Formula; Space group; Case; Functional; Remark; Result
amorphous InGaZnO4 (cooled at 3 K/ps); -; "Ga atom (with a share of the trapped electrons; neighbours O at 1.84, 1.89 and 1.90 Å; nearest metal In at 2.60 Å; 2.03 Å from the defect) at an O vacancy holding one H (charge -1; as H on metal; the missing O was bonded to 1 Ga and 3 Zn; nearest metals Zn at 2.0 Å, Ga at 2.0 Å, In at 2.1 Å, Zn at 2.8 Å and Ga at 2.9 Å)"; HSE06 ΔSCF on r2SCAN geometries; "not checked against measurements; a learned potential made the glass; metals trap two of the electrons, and in HSE06 such forms are almost never as stable as charge +1; without the cell's charged background, about 0.2 eV higher per unit of positive charge"; Ga 2p binding energy relative to the average for gallium in the defect-free film -0.71 eV
β-Ga2O3; C2/m; interstitial O next to interstitial O, charge -2, atom: Ga with 5 O at 1.86 to 1.97 Å, 1.9 Å from the defect; r2SCAN ΔSCF; such values missed their lab check, which had only other elements; "Ga 2p XPS chemical shift vs. the equivalent site in the defect-free crystal -0.98 eV; Ga 2p XPS chemical shift vs. the mean of all gallium sites in the defect-free crystal -0.93 eV; Ga 2p BE shift due to initial-state effects, relative to the same lattice site in the pristine bulk -0.95 eV; core-hole screening component of the gallium 2p XPS chemical shift vs. the same crystallographic site in the defect-free crystal -0.03 eV"